Calculated properties

Calculations on Ti-O bond breaking by H2O in the water-solvated Ti(OH)F₂-OTi(OH)₃ cluster model of TiO₂ (+3 explicit H2O, pure H2O, hydrolysis) with ωB97M-V/SMD//B3LYP-D4 (remark: this method missed its lab check; includes the metal's uptake of water; the metal may hold too few waters; forms with a further bridge, which can be much lower, were left out) yield a ΔG of the reactant complex vs. separated reactants (25 °C) of -28.1 kJ/mol, a ΔG‡ (Ti–O cleavage, 25 °C, vs. separated reactants) of 12.8 kJ/mol and a ΔG of the product complex vs. separated reactants (25 °C) of -5.5 kJ/mol. Calculations on the aqueous cleavage of the Si-N bond of Si(NH2)2F-N(SiH3)2 (a cluster model of silicon nitride) by H2PO4⁻ (3 further explicit waters, etchant at 1 mol/L, associative path) with r2SCAN-D4/SMD//B3LYP-D4 (remark: this method missed its lab check) yield a ΔG of the reactant complex vs. separated reactants (25 °C) of 15.3 kJ/mol, an activation free energy ΔG‡ from the isolated reactants to TS1 at 25 °C (H transfer with formation of the Si-O bond) of 28.2 kJ/mol, a ΔG for forming the first intermediate, an adduct, from the separate reactants at 25 °C of -18.4 kJ/mol, a G(TS2) − G(separated reactants) for H transfer at 25 °C of -9.2 kJ/mol, a Gibbs free energy of the second intermediate (adduct) relative to the separated reactants at 25 °C of -25.2 kJ/mol and a ΔG‡ of TS3 for Si–O formation with H transfer at 25 °C, measured from the separated reactants of -6.8 kJ/mol. Calculations on the breaking of the In-O bond in a cluster model of In₂O₃, In(OH)₂(H₂O)-OIn(OH)₂(H₂O), on reaction with OH⁻ in the aqueous phase (hydrolysis in 1 M etchant with 3 extra explicit solvent waters) with ωB97M-V/C-PCM//B3LYP-D4 (remark: this method missed its lab check; includes the metal's uptake of water; the metal may hold too few waters; forms with a further bridge, which can be much lower, were left out) yield a ΔG of the reactant complex vs. separated reactants (25 °C) of -98.1 kJ/mol and a ΔG of the product complex vs. separated reactants (25 °C) of -71.1 kJ/mol. Calculations on Si-Ge bond breaking by F⁻(aq) in SiGe modeled as a Si(GeH₃)(SiH₃)(OH)-GeH₃ cluster (microsolvated by 3 extra waters, 1 mol/L etchant, associative route) with LC-ωPBE-D3(BJ)/SMD//B3LYP-D4 (remark: this method missed its lab check) yield a ΔG of the reactant complex vs. separated reactants (25 °C) of 23.6 kJ/mol, a ΔG for forming the first intermediate, an adduct, from the separate reactants at 25 °C of 44.3 kJ/mol, a ΔG of the second intermediate vs. separated reactants (bond broken, new group bound to the center, 25 °C) of 60.7 kJ/mol, a G_rel of the 3rd TS (H transfer, T = 25 °C, zero at separated reactants) of 61.9 kJ/mol and a ΔG of the product complex vs. separated reactants (25 °C) of -26.1 kJ/mol. Calculations on acid hydrolysis of the Ge-Ge bond of GeH(GeH₃)₂-GeH₃ with H₃O⁺ in aqueous solution (germanium cluster model) (3 extra explicit H2O, [etchant] = 1 M, dissociative mechanism) with ωB97M-V/SMD//B3LYP-D4 (remark: this method missed its lab check) yield a ΔG of the reactant complex vs. separated reactants (25 °C) of 32.1 kJ/mol, a Gibbs energy of the first transition state relative to the separated reactants (Ge-Ge breaks and H transfer, 25 °C) of 193.0 kJ/mol, a ΔG(separated reactants → intermediate) for bond cleavage without replacement at 25 °C of 135.0 kJ/mol and a ΔG of the product complex vs. separated reactants (25 °C) of 48.6 kJ/mol. Calculations on the aqueous cleavage of the B-O bond of B(OH)2-OPO(OH)2 (a cluster model of borophosphosilicate glass) by H3PO4 (3 further explicit waters, etchant at 1 mol/L, associative path) with LC-ωPBE-D3(BJ)/SMD//B3LYP-D4 (remark: this method missed its lab check) yield a ΔG of the reactant complex vs. separated reactants (25 °C) of -0.7 kJ/mol, a relative Gibbs free energy of TS1 (B-O bond forming and 2 H transfers, 25 °C, separated reactants set to zero) of 15.8 kJ/mol, a ΔG for forming the first intermediate, an adduct, from the separate reactants at 25 °C of -15.8 kJ/mol, a G(TS2) − G(separated reactants) for H transfer at 25 °C of -15.6 kJ/mol, a Gibbs free energy of the second intermediate (adduct) relative to the separated reactants at 25 °C of -14.2 kJ/mol and a Gibbs free energy change from the isolated reactants to the third transition state (coupled B-O cleavage and H transfer) at 25 °C of 10.2 kJ/mol. Calculations on OH⁻-induced cleavage of the Sn-O bond in the Sn(CH₃)₂(OH)-OSn(OH)₂CH₃ cluster model of a tin-oxo resist, in aqueous solution (hydrolysis in 1 M etchant with 3 extra explicit solvent waters) with LC-ωPBE-D3(BJ)/SMD//B3LYP-D4 (remark: this method missed its lab check; includes the metal's uptake of water; the metal may hold too few waters; forms with a further bridge, which can be much lower, were left out) yield a ΔG of the reactant complex vs. separated reactants (25 °C) of -23.0 kJ/mol and a ΔG of the product complex vs. separated reactants (25 °C) of -16.6 kJ/mol. Calculations on the aqueous reaction of OH⁻ and N(CH₃)₄⁺ with Si(NH₂)F₂-NHSiH₃ (a model cluster for Si3N4) that breaks the Si–N bond (associative route in 1 M pre-associated etchant with 3 extra explicit solvent waters) with ωB97M-V/C-PCM//B3LYP-D4 (remark: this method missed its lab check) yield a ΔG of the reactant complex vs. separated reactants (25 °C) of 21.8 kJ/mol, a ΔG for forming the first intermediate, an adduct, from the separate reactants at 25 °C of -58.6 kJ/mol, a G(TS2) − G(separated reactants) for H transfer at 25 °C of 11.5 kJ/mol, a Gibbs free energy of the second intermediate (adduct) relative to the separated reactants at 25 °C of 9.9 kJ/mol and a ΔG of the product complex vs. separated reactants (25 °C) of -73.9 kJ/mol. Calculations on the wet-chemical oxidation of the Si-H bond of edge Si(OH)-H on an H-capped Si₁₀ cluster approximating a Si(100) surface, by H₂O₂ with added HF, in water (+3 explicit H2O, [preassociated etchant] = 1 M, stepwise oxidation) with ωB97M-V/C-PCM//B3LYP-D4 (remark: this method missed its lab check) yield a ΔG of the reactant complex vs. separated reactants (25 °C) of 26.1 kJ/mol, a relative Gibbs free energy of TS1 (Si-O bond forming and 2 H transfers, 25 °C, separated reactants set to zero) of 79.3 kJ/mol, a ΔG of the adduct intermediate with respect to the separate reactants at 25 °C of 69.3 kJ/mol, a relative Gibbs free energy of transition state 2 vs. separated reactants, H–O bond forming, Si–H and O–O bonds breaking and 2 H transfers, at 25 °C of 114.2 kJ/mol and a ΔG of the product complex vs. separated reactants (25 °C) of -423.9 kJ/mol. With ωB97M-V/SMD//B3LYP-D4, we obtain for the aqueous cleavage of the Y-O bond of Y(OH)2(H2O)-OY(OH)2(H2O) (a cluster model of Y2O3) by H3PO4 (3 further explicit waters, etchant at 1 mol/L, a path on which the metal first binds the new group) (remark: this method missed its lab check; includes the metal's uptake of water; the metal may hold too few waters; forms with a further bridge, which can be much lower, were left out) a ΔG of the reactant complex vs. separated reactants (25 °C) of -139.6 kJ/mol, a ΔG of TS1 for Y-O bond formation at 25 °C with respect to the separate reactants of -131.6 kJ/mol, a ΔG for forming the first intermediate, with the bond unbroken and a new non-water ligand on the metal, from the separate reactants at 25 °C of -175.8 kJ/mol and a ΔG of the product complex vs. separated reactants (25 °C) of -145.5 kJ/mol. With ωB97M-V/C-PCM//B3LYP-D4, we obtain for the Ge-Si oxidation reaction of Ge(OH)F₂-SiH₃ (a molecular model of SiGe) with aqueous peroxyacetic acid (3 more waters included explicitly, 1 mol dm⁻³ etchant, oxidation proceeds stepwise) (remark: this method missed its lab check) a ΔG of the reactant complex vs. separated reactants (25 °C) of 15.6 kJ/mol, a Gibbs energy of the first intermediate relative to the separated reactants (with the bond broken and nothing in its place, 25 °C) of -13.4 kJ/mol, a Gibbs free energy of TS2 (2 H transfers) relative to the separated reactants at 25 °C of -9.7 kJ/mol, a G(INT2) − G(separated reactants) at 25 °C (bond cleaved, no new bond in its place) of -37.5 kJ/mol, a Gibbs energy of the third transition state relative to the separated reactants (2 Ge-O bonds form, O-O breaks and H transfer, 25 °C) of 26.8 kJ/mol and a ΔG of the product complex vs. separated reactants (25 °C) of -422.8 kJ/mol. Calculations on the aqueous cleavage of the In-O bond of InCl2(H2O)-OIn(OH)2(H2O) (a cluster model of In2O3) by HCl (3 further explicit waters, etchant at 1 mol/L, its parts already together, a path on which the metal first binds the new group) with ωB97M-V/C-PCM//B3LYP-D4 (remark: this method missed its lab check; includes the metal's uptake of water; the metal may hold too few waters; forms with a further bridge, which can be much lower, were left out) yield a ΔG of the reactant complex vs. separated reactants (25 °C) of -104.6 kJ/mol, a ΔG of TS1 for In-Cl bond formation at 25 °C with respect to the separate reactants of -108.0 kJ/mol, a Gibbs energy with respect to the infinitely separated reactants of the intermediate with the bond intact and a new group other than water coordinated to the metal at 25 °C of -148.3 kJ/mol, a relative free energy of TS2 at 25 °C (In-O cleavage, separated reactants taken as zero) of -99.5 kJ/mol and a ΔG of the product complex vs. separated reactants (25 °C) of -102.2 kJ/mol. With DLPNO-CCSD(T)/CBS//B3LYP-D4 plus ωB97M-V/SMD solvation, we obtain for aqueous Si-N scission of Si(OH)F₂-NHSiH₃ (SiN cluster model) by 2 HF (associative route in 1 M pre-associated etchant with 3 extra explicit solvent waters) (remark: this method missed its lab check) a ΔG of the reactant complex vs. separated reactants (25 °C) of 32.2 kJ/mol, an activation free energy ΔG‡ from the isolated reactants to TS1 at 25 °C (H transfer with formation of the Si-F bond) of 50.3 kJ/mol, a ΔG for forming the first intermediate, an adduct, from the separate reactants at 25 °C of 19.6 kJ/mol, a G(TS2) − G(separated reactants) for H transfer at 25 °C of 22.6 kJ/mol, a Gibbs free energy of the second intermediate (adduct) relative to the separated reactants at 25 °C of -12.7 kJ/mol and a ΔG of the product complex vs. separated reactants (25 °C) of -68.8 kJ/mol. With r2SCAN-D4/SMD//B3LYP-D4, we obtain for In-O bond breaking by F⁻(aq) in In₂O₃ modeled as an In(OH)₂(H₂O)-OIn(OH)₂(H₂O) cluster (3 additional explicit H₂O, etchant at 1 mol L⁻¹, path starting with binding of the new group at the metal center) (remark: this method missed its lab check; includes the metal's uptake of water; the metal may hold too few waters; forms with a further bridge, which can be much lower, were left out) a ΔG of the reactant complex vs. separated reactants (25 °C) of -52.4 kJ/mol, a ΔG of TS1 for In-F bond formation at 25 °C with respect to the separate reactants of -23.6 kJ/mol, a Gibbs energy with respect to the infinitely separated reactants of the intermediate with the bond intact and a new group other than water coordinated to the metal at 25 °C of -57.9 kJ/mol, a relative free energy of TS2 at 25 °C (In-O cleavage, separated reactants taken as zero) of -22.8 kJ/mol and a ΔG of the product complex vs. separated reactants (25 °C) of -31.7 kJ/mol. With LC-ωPBE-D3(BJ)/SMD//B3LYP-D4, we obtain for the aqueous cleavage of the Si-O bond of Si(OSiH3)2(O⁻)-OSiH3 (a cluster model of SiO2 in an alkali) by HF2⁻ (3 further explicit waters, etchant at 1 mol/L, associative path) (remark: this method missed its lab check; continuum solvation is poor at so high a charge) a ΔG of the reactant complex vs. separated reactants (25 °C) of -0.6 kJ/mol, a ΔG of TS1 for Si-F bond formation at 25 °C with respect to the separate reactants of 22.1 kJ/mol, a ΔG of the adduct intermediate with respect to the separate reactants at 25 °C of -1.0 kJ/mol, a relative free energy of TS2 at 25 °C (Si-O cleavage, separated reactants taken as zero) of 51.9 kJ/mol and a ΔG of the product complex vs. separated reactants (25 °C) of 11.7 kJ/mol. With PBE0-D3(BJ)/SMD//B3LYP-D4, we obtain for the aqueous cleavage of the Si-N bond of Si(NH2)(OH)2-NH2 (a cluster model of silicon nitride) by H2PO4⁻ (3 further explicit waters, etchant at 1 mol/L, associative path) (remark: this method missed its lab check) a ΔG of the reactant complex vs. separated reactants (25 °C) of -3.2 kJ/mol, a ΔG of TS1 for Si-O bond formation at 25 °C with respect to the separate reactants of 24.2 kJ/mol, a ΔG for forming the first intermediate, an adduct, from the separate reactants at 25 °C of 17.8 kJ/mol, a G(TS2) − G(separated reactants) for H transfer at 25 °C of 19.6 kJ/mol, a Gibbs free energy of the second intermediate (adduct) relative to the separated reactants at 25 °C of -30.3 kJ/mol and a free energy of the third transition state (Si-N bond breaking) with respect to the isolated reactants at 25 °C of -17.1 kJ/mol.